LAK on r2SCAN geometries run on InGaZnO₄ in the amorphous phase, O atom (bonded to 2 In, 1 Ga and 1 Zn; 2.92 Å from the defect) at an O vacancy holding one H (charge -1; as H on metal; the missing O was bonded to 1 In, 1 Ga and 1 Zn; nearest metals Zn at 2.0 Å, In at 2.1 Å, Ga at 2.2 Å, Ga at 2.6 Å and Ga at 2.9 Å) (remark: such values missed their lab check; a learned potential made the glass; it may ionize in a larger cell; metals trap two of the electrons, and in HSE06 such forms are almost never as stable as charge +1) finished: ¹⁷O C_Q = -1.55 MHz